DFT results

formula, space group, method, remark, calculated Eg (direct) [eV]
orthorhombic GaScTe3, No. 36, DFT (LDA), doubtful: the gap is so narrow that the bands may be crossed or inverted, 0.144
monoclinic As2Pt, No. 15, TASK, -, 1.421